Calculated properties

Compound & Space group & Theory & Remark & Relative energy vs. R-3m ordering [meV per atom] \\
\hline
Ag2ClBr & P4/mmm & GFN1-xTB (tight binding) & - & 9.810 \\
PdNi & Imma, #74 & LDA & doubtful: it includes the strain energy of another functional's geometry & -10.73 \\
ordered Sc0.5In0.5N & P4/mmm, #123 & PBEsol & - & 36.47 \\
Sn2SSe & Fd-3m & MS2 & doubtful: it includes the strain energy of another functional's geometry & -0.014 \\
PtPd & Fd-3m, #227 & rSCAN & doubtful: it includes the strain energy of another functional's geometry & 1.572 \\
RhCo & P4/mmm, #123 & PBE & doubtful: it includes the strain energy of another functional's geometry & 3.640 \\
TiNbC2 & P4/mmm, #123 & PBE & doubtful: it includes the strain energy of another functional's geometry & 0.049 \\
ordered Mg0.5Zn0.5O & Imma, #74 & rigid-ion Morse (force field) & - & 1.158 \\
Nb2CN & P4/mmm, #123 & r²SCAN & doubtful & 48.13 \\
ordered PbS0.5Se0.5 & Fd-3m, #227 & PBEsol & - & -0.012 \\
NiFe & Fd-3m & RPBE & doubtful: it includes the strain energy of another functional's geometry & -0.878 \\
In2CO & P4/mmm, #123 & LDA & doubtful: it includes the strain energy of another functional's geometry & -64.80 \\
CoFe & Imma, #74 & MEAM (force field) & doubtful: it relaxed to a cell whose proportions differ from the given one's by over 8% & 14.23 \\
TaNbC2 & P4/mmm & rVV10 & doubtful: it includes the strain energy of another functional's geometry & 5.207 \\
ordered Hf0.5Zr0.5C & Imma, #74 & revPBE & doubtful: it includes the strain energy of another functional's geometry & 0.125 \\
HfWC2 & P4/mmm, #123 & PET-OMAD-S (machine-learned potential) & - & 81.34 \\